{"compound": "Li2SrSnSe4", "space_group": "No. 121", "system": "sodium substituting for lithium (Na_Li), substituted fraction x = 1/8", "method": "HSE06", "calculated largest gap near EF [eV]": 2.674, "calculated gap between the highest occupied and lowest unoccupied levels [eV]": 2.674}
{"compound": "SrCa8Sb6", "space_group": "No. 148", "method": "PBEsol", "calculated largest gap near EF [eV]": 0.559, "calculated gap between the highest occupied and lowest unoccupied levels [eV]": 0.559}
{"compound": "Bi2O2Se", "space_group": "No. 139", "system": "antimony substituting for bismuth (Sb_Bi), substituted fraction x = 1/18", "method": "HISS", "calculated largest gap near EF [eV]": 1.754, "calculated gap between the highest occupied and lowest unoccupied levels [eV]": 1.754}
{"compound": "CuZnP2O7", "space_group": "C2", "system": "neutral P vacancy, 33-atom cell", "method": "HSE06", "calculated largest gap near EF [eV]": 1.935, "calculated gap between the highest occupied and lowest unoccupied levels [eV]": 1.312, "net μ_spin per cell [μ_B]": 6, "largest atomic spin magnetic moment [μ_B]": 1.454}
{"compound": "CaOBr", "space_group": "No. 12", "method": "HSE06+D3(BJ)", "calculated largest gap near EF [eV]": 4.599, "calculated gap between the highest occupied and lowest unoccupied levels [eV]": 4.599}
{"compound": "NbOI3", "space_group": "No. 5", "system": "molybdenum substituting for niobium (Mo_Nb), substituted fraction x = 1/6", "method": "HISS", "calculated largest gap near EF [eV]": 1.748, "calculated gap between the highest occupied and lowest unoccupied levels [eV]": 1.748, "net μ_spin per cell [μ_B]": 1}
{"compound": "BaSc2HfO6", "space_group": "Pmc21", "system": "F substituting for O (site 3 of 4), 8.33% F", "method": "HSE06", "calculated largest gap near EF [eV]": 5.061, "calculated gap between the highest occupied and lowest unoccupied levels [eV]": 0.000}
{"compound": "HCoOCl", "space_group": "P63mc", "system": "Fe substituting for Co, 25% Fe", "method": "HSE06", "remark": "doubtful: the run may have ended in a false, metastable or unconverged electronic or spin state", "calculated largest gap near EF [eV]": 2.213, "calculated gap between the highest occupied and lowest unoccupied levels [eV]": 0.000}